Simulation summary

We ran r2SCAN+rVV10 on PbSb2Po4 (R-3m) and found that its E_above_hull is 7 meV per atom and its spin-orbit-corrected formation energy per atom is -0.046 eV per atom.

When a Cr(Cu) center in CuAuIn₂S₄ (Fmm2) is calculated with HSE06, the (+/0) defect level above the top of the valence band is 1.38 eV and the (+/0) defect level below the bottom of the conduction band is 0.37 eV.

When LiBaAgGeS₄ (I4̄) is calculated with r²SCAN, the √⟨u²⟩ per Cartesian component for Li at 298 K is 0.150 Å, the √⟨u²⟩ per Cartesian component for Ag at 298 K is 0.169 Å, the √⟨u²⟩ per Cartesian component for Ba at 298 K is 0.106 Å, the √⟨u²⟩ per Cartesian component for Ge at 298 K is 0.093 Å and the √⟨u²⟩ per Cartesian component for S at 298 K is 0.109 Å.

When OsI₂F₆ (P1̄) is calculated with r2SCAN+rVV10, the principal component of the electric field gradient at the osmium site is 3.99 ×10²¹ V/m², the Os-site field-gradient asymmetry parameter is 0.73, the magnitude of C_Q(Os) is 82.9 MHz and the highest Os NQR frequency is 44.9 MHz.